DFT results

formula & space group & case & method & remark & result \\
\hline
LiSrGe2 & Pnma & r2SCAN structure, axes b < a < c & r²SCAN & - & ballistic-limit conductance per cross-sectional area, current crossing the (001) plane 0.108 ×10¹⁵ S/m²; ballistic-limit conductance per cross-sectional area, current crossing the (100) plane 0.287 ×10¹⁵ S/m²; ballistic-limit conductance per cross-sectional area, current crossing the (010) plane 0.306 ×10¹⁵ S/m²; ballistic-limit conductance per cross-sectional area, current crossing the (110) plane 0.283 ×10¹⁵ S/m²; ballistic-limit conductance per cross-sectional area, current crossing the (101) plane 0.250 ×10¹⁵ S/m²; ballistic-limit conductance per cross-sectional area, current crossing the (011) plane 0.288 ×10¹⁵ S/m² \\
zirconium(IV) silicate & I41/amd & (F_O + H_i) complex, charge -1, C1 symmetry, local vibrational mode: the 2nd highest of 4, a bend or wag of H across its bond to Si & HSE06 at r²SCAN's lattice & - & harmonic wavenumber ν̃ 1353 cm^-1 \\
reaction Zn(C2H5)(hfac)* → Zn(hfac)* + C2H5* on Cu(111) & - & hfac: hexafluoroacetylacetonate & RPBE//rev-vdW-DF2 & the top lies below the separated reactants or products & transition-state energy relative to the gas-phase reactant 0.40 eV \\
SiO2 on Si0.5Ge0.5(001) strained to Si & - & Si dangling bond (backed by two Si and one Ge, a centre of the Pb family) near the interface, 0.9 Å into the Si0.5Ge0.5 from interface 1, total charge 0, reaction: Si• + H2 → Si-H + H & HISS & one path at one site in one model; the released atom ends up bonded, not free; the same calculation in HSE06 missed its lab check & ETS relative to neutral DB + H2(g) 1.16 eV; ΔE(∞), reactants and products each at infinite separation 1.03 eV \\
single Mo adatom at a close-packed Mo(110) step with Sn occupying half of the edge sites in alternation & - & - & r²SCAN+rVV10 & the adatom is metastable, as it's lower once it enters or rearranges the surface; the slab's magnetism may be an artefact; the added element's arrangement is assumed & minimum Mo distance at the step's foot 2.36 angstrom; Bader charge at the step's foot -0.06 e; Hirshfeld local magnetic moment magnitude at the bottom of the step 0.01 μB \\
gas-phase ion-pair formation e⁻ + CoCl2(tmeda) → CoCl(tmeda)⁺ + Cl⁻ + e⁻ & - & tmeda: tetramethylethylenediamine & r²SCAN-D4//ωB97X-D3(BJ) & not checked against measurements & reaction threshold energy from thermochemistry at 0 K 6.16 eV \\
amorphous InGaZnO4 with a low mass density of 5.24 g cm⁻³ & - & O atom (bonded to 2 In and 1 Zn at 1.95 to 2.19 Å), defect-free, quenched sample 1 & LAK on r²SCAN geometries & such values missed their lab check; a learned potential made the glass & ¹⁷O quadrupolar coupling constant C_Q 4.34 MHz \\
F impurity at the coincidence interface of (111)-oriented Cu and (0001)-oriented Ru & - & one solute atom per 0.72 nm², matched at 13:12 surface cells, rotated by 16.1°, Ru strained by -2.7% and -2.7% & PBEsol & not checked against measurements; an idealized interface, with no sites tried inside the Ru & ΔE_seg for the most stable segregation site, bulk Cu substitutional reference (negative = attractive) -0.52 eV \\
amorphous Al2O3 film surface with an areal OH density of 7.2/nm² & - & reaction O-H* + MoO2Cl2 → O-MoO2Cl* + HCl at a full inhibitor layer of HCOOH (bound by HCOOH + OH* → CHO2* + H2O; 4.5 per nm²), 1.11 nm² cell & r²SCAN+rVV10 & not checked against measurements; one patch of a glass that a learned potential made; the slab has a lower form & ΔEr for forming the adsorbed products from the non-interacting reactants 0.41 eV; ΔE, separated reactants → separated products 0.32 eV \\
rocksalt titanium(IV) carbide & - & r2SCAN structure & PBEsol & - & ⟨vF⟩ 6.14 ×10⁵ m/s \\
Zr-doped o-HfO2 (Pca2₁) at 50% of the cation sites, with the dopants layered in successive adjacent cation planes perpendicular to b & - & stress-free, Hf16Zr16O64 cell & r²SCAN & - & lattice constant a 5.266 angstrom; unit-cell edge b 5.051 angstrom; c-axis length 5.078 angstrom \\
bare Ir(111) slab & - & C atom (in C6H18HfN3; bonded to 3 H and N; C-N 1.47 Å; one of 5 alike) of the adsorbed product of the step Hf(NMe2)4 → Hf(NMe2)3* + NMe2*, coverage 0.98 per nm² & r²SCAN ΔSCF on r²SCAN+rVV10 geometries & its lab check passed, but had no case like this; the product may have lower forms & C 1s binding energy (referenced to the Fermi level, calibrated to one measured line) 285.30 eV \\